{"compound": "Ni3RuSi4", "space_group": "R3", "method": "DFT (PBE)", "energy of formation [eV per atom]": -0.50}
{"compound": "aluminium antimonide", "space_group": "P4/mmm", "method": "SCAN", "remark": "doubtful: it includes the strain energy of another functional's geometry", "energy of formation [eV per atom]": 0.28, "experiment": "AlSb (F-43m): formation enthalpy -12.034 kcal/mol (298 K)"}
{"compound": "PtCdS2", "space_group": "P4/mmm", "method": "DFT (PBE)", "calculated band gap [eV]": 0.00}
{"compound": "ZnCd3O4", "space_group": "P-43m", "system": "+1.5% uniaxial strain along [001]", "method": "PBEsol+D3", "volume [Å³ per atom]": 15.0}
{"compound": "VNaSe2", "space_group": "R-3m", "method": "HSE06 hybrid DFT", "net moment [μB per atom]": 0.50}
{"compound": "MoTa5C3N3", "space_group": "P3m1", "method": "DFT-LDA", "volume [Å³ per atom]": 10.4}
{"compound": "SnZrPb2Se6", "space_group": "Cm", "system": "+2.25% shear strain between [100] and [010]", "method": "PBE0@PBE", "calculated band gap [eV]": 2.04}
{"compound": "selenium disulphide", "space_group": "C2", "system": "-2% biaxial strain in the (010) plane", "method": "PBE+D3(BJ)", "energy relative to the unstrained cell [meV/atom]": 4.012, "mean in-plane stress, positive in tension [GPa]": -1.371}
{"compound": "Zr2SrBaO6", "space_group": "P4/mmm", "system": "+1% biaxial strain in the (001) plane", "method": "DFT (PBEsol)", "strain normal to the (001) plane [%]": -0.460}
{"compound": "barium monosilicide", "space_group": "Cmcm", "method": "DFT (PBEsol)", "density of states within about 0.2 eV of the Fermi level [states/eV per atom]": 0.364}
{"compound": "ReMo3S8", "space_group": "P-6m2", "method": "r2SCAN meta-GGA", "remark": "doubtful: it includes the strain energy of another functional's geometry", "energy of formation [eV per atom]": -0.82}
{"compound": "half-Heusler BiMgLi", "method": "DFT (PBEsol)", "volume [Å³ per atom]": 26.0}